{"formula": "NbB2", "sg": "P6/mmm", "case": "F trapped at a vacancy of B, F next to 1 B", "xc": "r2SCAN", "remark": "the real crystal is probably full of vacancies, unlike this ideal one", "shortest F-B distance [Å]": 1.46, "distance of F from the nearest ideal B site (a vacated one) [Å]": 0.81}